formula & case & method & remark & total-energy difference E$_{tot}$ − E$_{tot}$(polar) [meV per 10-atom cell] \\
\hline
CuInP$_{2}$S$_{6}$-type monolayer of CuGaP$_{2}$S$_{6}$ & in a form with no polar shift, on its own relaxed lattice & PBEsol & not checked against measurements & 163.33 \\
CuInP$_{2}$S$_{6}$-type monolayer of CuLaP$_{2}$Se$_{6}$ & in a form with no polar shift, on its own relaxed lattice & PBEsol & not checked against measurements & 128.47 \\
CuInP$_{2}$S$_{6}$-type monolayer of CuYP$_{2}$Se$_{6}$ & in a form with the mobile ion in the middle plane, moved towards the phosphorus, on the polar form's lattice & r2SCAN+rVV10 & not checked against measurements & 24.95 \\